First-principles data

Task: estimate the SCAN+rVV10 result for Te replacing Se (site 1 of 2) in monoclinic AuBiOSe [P2<sub>1</sub>, #4] (on 1 of 8 sublattice sites) (remark: doubtful: it includes the strain energy of another functional's geometry).
Answer: substitution energy 0.34 eV

Task: estimate the PET-OMat-S (machine-learned potential) result for Co substituting for Ni in MgTiNi4 [F-43m] (1 in 16).
Answer: substitution energy 0.28 eV

Task: estimate the r²SCAN result for In replacing Hg in trigonal MgHgZnSe<sub>3</sub> [P3m1, #156] (on 1 of 4 sublattice sites).
Answer: substitution energy -0.10 eV

Q: What does AM05 give for Se replacing P in tetragonal Ni<sub>8</sub>In<sub>2</sub>P [P4/mmm, #123] (on 1 of 4 sublattice sites) (remark: doubtful: it includes the strain energy of another functional's geometry)?
A: The substitution energy is 1.66 eV.

Task: estimate the vdW-DF-C09 result for In replacing Ag in tetragonal MoPd<sub>9</sub>Ag<sub>2</sub> [P4/mmm, #123] (on 1 of 4 sublattice sites) (remark: doubtful: it includes the strain energy of another functional's geometry).
Answer: substitution energy -1.68 eV

Q: What does PBEsol give for Cu substituting for Nb in Sr2AlNbO6 [Fm-3m] (1 in 4)?
A: The substitution energy is 11.22 eV.

Task: estimate the LDA result for Ag replacing Cu in monoclinic Cu<sub>2</sub>In<sub>2</sub>S<sub>3</sub>Te [C2, #5] (on 1 of 8 sublattice sites) (remark: doubtful: it includes the strain energy of another functional's geometry).
Answer: substitution energy 0.29 eV

Task: estimate the mBEEF result for Nb replacing Cu in cubic Cu<sub>3</sub>AsS<sub>4</sub> [P-43m, #215] (on 1 of 12 sublattice sites) (remark: doubtful: it includes the strain energy of another functional's geometry).
Answer: substitution energy -1.35 eV

Task: estimate the r²SCAN+rVV10+SOC result for P replacing Te (site 3 of 4) in triclinic Cd<sub>5</sub>ZnS<sub>2</sub>Te<sub>4</sub> [P1, #1] (on 1 of 8 sublattice sites) (remark: doubtful: it includes the strain energy of another functional's geometry).
Answer: substitution energy 1.40 eV

Task: estimate the SevenNet-0 (machine-learned potential) result for Ru replacing Rh in cubic LiScRhSb [F-43m, #216] (on 1 of 8 sublattice sites).
Answer: substitution energy 0.92 eV

Q: What does r²SCAN give for Zn replacing Fe in tetragonal FePt<sub>3</sub> [P4/mmm, #123] (on 1 of 8 sublattice sites) (remark: doubtful: it includes the strain energy of another functional's geometry)?
A: The substitution energy is -0.42 eV.

Q: What does PBEsol give for P replacing Si (site 1 of 5) in monoclinic Ge<sub>8</sub>Si<sub>5</sub>C<sub>3</sub> [Cm, #8] (on 1 of 15 sublattice sites)?
A: The substitution energy is 0.01 eV.

Q: What does r²SCAN give for Mg substituting for Bi (next to 6 Te) in Bi3Te2S [P-3m1] (1 in 18) (remark: doubtful: it includes the strain energy of another functional's geometry)?
A: The substitution energy is -1.37 eV.

Task: estimate the r²SCAN+SOC result for Sb replacing Si in monoclinic La<sub>4</sub>SiAs<sub>2</sub>Se [P2/m, #10] (on 1 of 4 sublattice sites) (remark: doubtful: it includes the strain energy of another functional's geometry).
Answer: substitution energy -1.73 eV

Q: What does PET-OMat-S (machine-learned potential) give for vanadium replacing Ti (next to 8 Ir and 4 Ti) in monoclinic Ti<sub>5</sub>MnIr<sub>6</sub> [P2/m, #10] (on 1 of 10 sublattice sites) (remark: not the ground state)?
A: The substitution energy is 0.93 eV.

Q: What does PBEsol give for Fe substituting for Si (10-fold site) in Ta5Si3 [Fmmm] (1 in 12)?
A: The substitution energy is 1.96 eV.

Q: What does PET-OMat-S (machine-learned potential) give for Si substituting for Co in Mn2CoAl [F-43m] (1 in 8)?
A: The substitution energy is 0.45 eV.

Q: What does MACE-MPA-0 (machine-learned potential) give for Au substituting for Ir in D019 WIr3 [P63/mmc] (1 in 18)?
A: The substitution energy is 1.86 eV.

Q: What does vdW-DF-cx give for Ga substituting for Au in Nb3Au2 [I4/mmm] (1 in 10) (remark: doubtful: it includes the strain energy of another functional's geometry)?
A: The substitution energy is -0.07 eV.

Q: What does PBEsol give for Br substituting for I in a sheet of ZrS2I2 (1 in 12)?
A: The substitution energy is -0.47 eV.

Task: estimate the HSE06 result for Sb replacing Te (site 1 of 3) in monoclinic WMoSTe<sub>3</sub> [Cm, #8] (on 1 of 12 sublattice sites) (remark: doubtful: it includes the strain energy of another functional's geometry).
Answer: substitution energy 1.29 eV

Q: What does PBEsol give for Bi replacing Sn in chalcopyrite CdSnAs<sub>2</sub> (on 1 of 8 sublattice sites)?
A: The substitution energy is 1.05 eV.

Q: What does LDA give for Cd replacing In in rhombohedral ordered In<sub>0.5</sub>Al<sub>0.5</sub>Sb [R3m, #160] (-1% (0001) biaxial strain ({111} of the parent cubic lattice), 1 out of 7 replaced) (remark: doubtful)?
A: The substitution energy is 0.50 eV.

Q: What does HSE06 give for Ru replacing Co in trigonal CoAuSn<sub>2</sub> [P-3m1, #164] (on 1 of 9 sublattice sites)?
A: The substitution energy is -0.48 eV.